When an unsupported 6-cation-layer ZrO2 (010) slab cleaved from the monoclinic P21/c phase (substitutional NH on O sites, 1 per side per 27 Å² cell) is calculated with one-shot HSE06 on r2SCAN+rVV10 orbitals and geometries (remark: not checked against measurements; sensitive to the arrangement of H; the k-mesh can miss a band edge), the mean electron affinity χ of the two faces, referenced to the bulk conduction band minimum is 2.41 eV.
We ran one-shot HSE06 on r2SCAN+rVV10 orbitals and geometries on a free-standing (100) film of 6 cation layers cut from antipolar orthorhombic (Pbca) HfO2 (indexed on a 10.0 × 5.2 × 5.0 Å cell, with 2 NH3 taken up on each face per 26 Å² cell) (remark: not checked against measurements; sensitive to the arrangement of H; the k-mesh can miss a band edge) and found that its mean electron affinity χ of the two faces, referenced to the bulk conduction band minimum is -0.03 eV.
When a polar o-phase (Pca21) Hf0.5Zr0.5O2 (110) film with 8 layers of metal ions and vacuum on both sides (polar c axis, alternating Hf and Zr planes, under +3% biaxial strain, clean surfaces) is calculated with one-shot HSE06 on r2SCAN+rVV10 orbitals and geometries (remark: not checked against measurements; the k-mesh can miss a band edge), the mean electron affinity χ of the two faces, referenced to the bulk conduction band minimum is 1.17 eV.